Computed values

Task: estimate the r2SCAN molecular dynamics result for one impact of a neutral 25 eV Ar atom on SiO2 α-quartz (0001) with 9.7 geminal Si–OH per nm², following replacement of 6.3 OH per nm² with Cl (normal incidence, aimed 0.1 Å from the highest Si atom, on a line passing 1.97 Å from Cl 2.7 Å above the top and 1.32 Å from H 1.7 Å above the top, slab at 0 K, depth measured below the host's highest atom, negative above it) (remark: the total energy wasn't well conserved; one trajectory, not a mean).
Answer: rise in potential energy 382.4 fs into the simulation 6.95 eV and rise in potential energy 422.9 fs into the simulation 6.27 eV

Task: estimate the r2SCAN molecular dynamics result for the recoil ejection of HfF3 from the surface of surface of amorphous HfO2, initially bare, with 15.1 HF per nm² added (T = 0 K, supercell area 1.19 nm², one trajectory following a 14.88 eV outward normal recoil of the whole HfF3 species, with its Hf atom 1.54 Å deeper than the topmost atom and 3 Hf–F bonds to the surface) (remark: may be off, as the trajectory didn't conserve energy well; a learned potential made the glass).
Answer: rise in potential energy 14.8 fs into the simulation 1.21 eV, rise in potential energy 31.3 fs into the simulation 2.93 eV, rise in potential energy 47.8 fs into the simulation 4.04 eV, rise in potential energy 67.3 fs into the simulation 4.87 eV, rise in potential energy 88.3 fs into the simulation 4.94 eV and rise in potential energy 110.8 fs into the simulation 5.58 eV